Simulation summary

a free-standing (110) film of 2 cation layers cut from tetragonal (P42/nmc) HfO2, indexed on a 3.6 × 3.6 × 5.2 Å cell, with 2 H2O taken up on each face per 26 Å² cell
functional: r2SCAN+rVV10
remark: not checked against measurements
surface stress component parallel to the 5.04 Å lattice vector (positive = tensile): -0.69 N/m
in-plane surface stress normal to the 5.04 Å lattice vector (positive = tensile): -0.83 N/m
magnitude of the shear component of the surface stress along the 5.04 Å axis: 0.01 N/m

a free-standing (101) film of 8 cation layers cut from polar orthorhombic (Pca21) Hf0.5Zr0.5O2, polar axis c, Hf and Zr in alternate planes, with 4 H2O taken up on each face and 1 × (H⁺ taken off on the positive face and H⁺ added on the negative face) per 37 Å² cell
functional: r2SCAN+rVV10
remark: not checked against measurements
surface stress component parallel to the 5.04 Å lattice vector (positive = tensile): 0.57 N/m
in-plane surface stress normal to the 5.04 Å lattice vector (positive = tensile): 0.24 N/m
magnitude of the shear component of the surface stress along the 5.04 Å axis: 0.27 N/m